Compound  Symmetry  Theory  Heat of formation [eV/atom]
ThI2Cl2  No. 12  r²SCAN+rVV10  -1.97
TiV3Mo4  No. 123  r2SCAN  -0.09
TiGeTe4  No. 36  r²SCAN+rVV10  -0.44
Ba3Mg3Ag8  No. 71  r2SCAN  -0.20